Simulation summary

Crystal, Space group, Theory, Formation enthalpy [eV/atom]
Ge2S3, #162, r²SCAN+rVV10, -0.35
Zn2Si2O3(BO3)2, #4, r²SCAN+rVV10, -2.48
Sr2AtIF2, P4mm, r²SCAN+rVV10, -3.10
LiTi2Co, #225, DFT (r2SCAN), 0.01